DFT results

transition-state theory on ωB97M-V//r2SCAN+rVV10 gives bis(tert-butylimido)bis(dimethylamido)molybdenum adsorbed on a full inhibitor layer of aniline (bound by aniline + OH* → C6H6N* + H2O; 4.5 per nm²), less one molecule per cell, on a-Al2O3 slab with 7.2 surface OH per nm² (supercell area 1.11 nm², p_gas = 10 Pa) (remark: not checked against measurements; crowded by its periodic images; one patch of a glass that a learned potential made; the slab has a lower form; with estimated vibrations) a log10 θ_mol,eq (fractional, non-reactive) at 250 °C of -7.3.

r²SCAN predicts that wurtzite GaN co-doped with Ca (16.7% of cation sites) and Hf (16.7% of cation sites) ((0001) growth plane, 0% biaxial strain, one quasi-random Ga32Ca8Hf8N48 simulation cell, free of domain walls) (remark: not checked against measurements) has a piezoelectric stress constant e33 of 1.30 C/m2, a piezoelectric stress constant e31 of -0.56 C/m2, a piezoelectric stress constant e15 of -0.27 C/m2 and an effective thin-film piezoelectric coefficient e31,f of -1.20 C/m2.

optB88-vdW//rev-vdW-DF2 gives the SiBr3I–MoSi2(110) adsorption system (tetragonal substrate, molybdenum/silicon surface termination) (remark: the same calculation in rev-vdW-DF2 missed its lab check on binding energies) an adsorption free energy in the harmonic approximation at 200 °C and 10 Pa of -1.46 eV, an adsorption free energy in the harmonic approximation at 300 °C and 10 Pa of -1.19 eV and an adsorption free energy in the harmonic approximation at 400 °C and 10 Pa of -0.93 eV.

transition-state theory on optB88-vdW//r2SCAN+rVV10 gives the reaction Hf(MeCp)2Me2 → C14H19Hf* + H* (by C-H scission; Hf(MeCp)2Me2 = dimethylbis(methylcyclopentadienyl)hafnium) at a full inhibitor layer of aniline (bound by aniline → C6H6N* + ½ H2; 2.0 per nm²) on bare W(110) (1.48 nm² cell, gas at 10 Pa) (remark: not checked against measurements; an unconfirmed saddle; with estimated vibrations) an Arrhenius activation energy of the surface reaction starting from the adsorbed state at 250 °C of 0.74 eV, a log k (base 10, k in s⁻¹) for the surface reaction from the adsorbed state at 250 °C of 4.2, a log kb (base 10, backward reaction, s⁻¹) at 250 °C of 1.9 and a log10 γ (γ = reaction probability per collision) at 250 °C of -4.0.